Computed values

| formula | space group | case | experimental value | functional | calculated band-gap energy [eV] |
|---|---|---|---|---|---|
| tetragonal LaGaO3 (lanthanum gallium oxide) | I4/mcm, No. 140 | at 9 GPa | LaGaO3 (orthorhombic perovskite, Pnma) at ambient pressure: band gap = 4.4 eV | PBE | 3.5 |
| zinc blende indium monophosphide | - | +2% biaxial strain in the (001) plane | unstrained InP (sphalerite, F-43m): band gap = 1.35 eV (at Γ) | SCAN | 0.7 |
| tausonite (strontium titanium trioxide) | - | -1% biaxial strain in the (111) plane | unstrained SrTiO3 (cubic perovskite, Pm-3m): band gap = 3.2 eV | RPBE | 1.8 |
| hexagonal ordered Hf0.5Ti0.5O2 | P63, No. 173 | - | Hf0.5Ti0.5O2 (orthorhombic, Pbcn): optical gap = 3.42 eV (film, annealed, indirect allowed transition, XPS Hf:Ti 0.38:0.62, optical absorption) | GW (G0W0@PBE) | 6.3 |
| cubic RbAlO2 (rubidium aluminate) | Fd-3m, No. 227 | on the lattice of CsAlO2 | - | PBEsol | 3.2 |
| berndtite (stannic sulfide) | P-3m1, No. 164 | +1% uniaxial strain along [1-100], other dimensions held | unstrained SnS2 (berndtite, P-3m1): band gap = 2.1 eV | GW (G0W0@PBE) | 2.0 |
| trigonal Sn2AuPd2Cu | P-3m1, No. 164 | at 7.5 GPa | - | r2SCAN | 0.0 |
| ordered In0.5Ga0.5S | - | isolated sheet, +0.5% biaxial strain in its plane | - | HSE06 | 3.0 |